trigonal Cd3Zn3SeTe5 (P3m1, no. 156), at 1 GPa by r2SCAN0 -> theoretical band gap 2.12 eV